gas-phase dissociative ionization e⁻ + Zn(nBu) → Zn + nBu⁺ (rearranged) + 2 e⁻ / ωB97M-V//ωB97X-D3(BJ) (remark: not checked against measurements) / thermodynamic energy threshold E_thr at 0 K 7.39 eV